HSE06 predicts that a substitutional Ga impurity at the Ge site (next to 1 S) in ordered GeS0.5Te0.5 [No. 26] (1 in 16) (remark: doubtful: it includes the strain energy of another functional's geometry) has an energy of substitution of 0.02 eV.
HISS predicts that a (10-10) slab of Co3Pd [No. 194] (8.9 Å film) (remark: doubtful: the result may owe much to the strain of another method's geometry) has an electron work function of 4.28 eV.
optPBE-vdW predicts that a substitutional Sb impurity at the S site (site 1 of 2) in a sheet of TiS2I2 (1 in 12) (remark: doubtful) has an ionization potential (IP) of 5.43 eV.
r2SCAN predicts that a substitutional Nb impurity at the Zr site (13-fold site) in Zr3Ge [No. 82] (8.33% Nb) has a D(E) averaged from about 0.4 eV below to about 0.4 eV above E_F of 0.871 states/eV per atom.
MACE-MPA-0 (machine-learned potential) gives a neutral Cs vacancy in Cs2PdH2 [I4/mmm] (25-atom cell, from the pure elements) a defect formation energy of 0.89 eV.
r2SCAN predicts that ordered Al0.25In0.75P [No. 64] has a density ρ of 5.143 g/cm³, a mean nearest-neighbour (NN) spacing of 2.599 Å, a cell parameter a of 7.575 Å, a lattice constant b of 13.09 Å, a c of 6.452 Å and a mean nearest-neighbour (NN) distance of aluminum for a coordination number of 6 of 2.621 Å.
HLE16 predicts that a (001) slab of zinc oxide [No. 62] (7.8 Å film) has an ionization potential (IP) of 6.98 eV. Experiment gives ZnO (P63mc) an ionisation energy of 7.82 eV (photoemission threshold).
HSE06+D3(BJ) predicts that P substituting for Se (site 3 of 4) in Hf3VS4Se4 [Pm] (12.5% P) has a total spin magnetic moment of the cell of 1.001 μ_B and a maximum local spin moment of 1.136 μ_B.